{"compound": "InGaZnO₄ (amorphous, quench rate = 3 K/ps)", "system": "O atom (bonded to 1 In, 1 Ga and 2 Zn; to 1 In, 1 Ga and 1 Zn without the defect; 3.16 Å from the defect) at interstitial H (charge -1; as a hydroxyl; nearest metals Ga at 2.4 Å, Ga at 2.4 Å, Zn at 2.5 Å, In at 3.1 Å and In at 3.2 Å)", "method": "r²SCAN", "remark": "not checked against measurements; a learned potential made the glass; metals trap two of the electrons, and in HSE06 such forms are almost never as stable as charge +1; includes a lasting rearrangement of the glass; without the cell's charged background, about 0.2 eV higher per unit of positive charge; with the core hole its sign may differ", "initial-state ΔBE(O 1s) vs. the O mean in the defect-free film [eV]": 0.31, "change in the atom's initial-state O 1s binding energy on introducing the defect [eV]": 0.04}